- CeInSiS4 (P-1): r2SCAN+rVV10 mean net atomic charge of Ce from Bader analysis 1.91 e, mean net atomic charge of In from Bader analysis 0.76 e, mean net atomic charge of Si from Bader analysis 2.69 e, mean net atomic charge of S from Bader analysis -1.34 e